Simulation summary

* β-BrNZr, bromine vacancy, in the growth limit that most favours this defect: r²SCAN+rVV10 with HSE06 band edges E_form at the VBM (q = +1) -0.75 eV, E_form at the VBM (q = 0) 1.52 eV
* cristobalite-type GeO₂ (space group P4₁2₁2), interstitial lithium atom, in the growth limit that most favours this defect: r²SCAN with HSE06 band edges (remark: further charges may be stable) E_form at the VBM (q = +1) -3.47 eV